First-principles data

The (1 0 0) surface plane of BeZnGe2As4 (P-42c) was studied in r2SCAN meta-GGA, where its surface energy per unit area equals 0.99 J m-2.
Within r²SCAN+rVV10, the (1 0 0) surface plane of AgCu9Be5Si5Te20 (I-4) (remark: perhaps lowered by a distortion) is found to have a surface energy per unit area of 0.59 J m-2.